First-principles data

rigid-ion Morse (force field) gives cubic Sr₂ZrTiO₆ in Fm-3m (-1% equibiaxial strain in (111)) an elastic strain energy of 2.736 meV per atom and an average in-plane stress (tensile positive) of -3.371 GPa.